Simulation summary

Formula	Symmetry	System	experiment	Theory	Remark	Magnetic moment [μB/atom]
tetragonal MnSi2 (manganese disilicide)	I4/mmm, No. 139	(0 0 1) facet, film thickness 11.0 Å	-	LDA	-	0.11
NiTa2O6	P42/mnm	(001) surface, 4.5 Å film	-	HSE06	-	0.22
MnFe3PtNi3	Imm2	(100) surface, 8.9 Å film	-	HSE06	-	2.10
FeZn2	I41/amd	(001) surface, 5.4 Å film	-	HSE06	-	0.90
ZrTiAg	-	(101) film, about 10 Å thick, with Zn for the outermost Ag	-	BEEF-vdW	-	0.14
tetragonal Ga5Co4Mn(1 1 0)	P4/mmm, No. 123	film thickness 7.9 Å	-	PBEsol	-	0.33
tetragonal Ga2IrFe2RuTi2	P-4m2, No. 115	-	-	r2SCAN	-	0.09
tetragonal Cu4Pd4Mn	I4/mmm, No. 139	-	-	LDA	-	0.47
monoclinic PtCo8Rh2	C2/m, No. 12	-	-	HISS	doubtful: the run may have ended in a false, metastable or unconverged electronic or spin state	1.73
orthorhombic Mo2BaF8(0 1 0)	Immm, No. 71	film thickness 8.3 Å	-	PBEsol	not the ground state	0.55
tetragonal CuAu2Ti(1 1 0)	P4/mmm, No. 123	film thickness 4.2 Å	-	r2SCAN	doubtful	0.29
hexagonal Co5Mo(10-10)	P-62m, No. 189	film thickness 11.3 Å	-	HSE06	-	1.53
trigonal Ga2Mn2Si(0001)	P-3m1, No. 164	film thickness 10.0 Å	-	r2SCAN+rVV10	-	1.00
RuCo2NiAl4	P4/mmm	-	-	PBEsol	-	0.01
CoNiCu2	R-3m	(11-20) surface, 6.2 Å film	-	optB88-vdW	-	0.52
γ′-GaNi3	-	-	GaNi3 (Pm-3m): saturation moment per atom = 0.029 μB (doped with 0.1 at.% Fe; printed per Fe atom, magnetization)	SCAN	-	0.25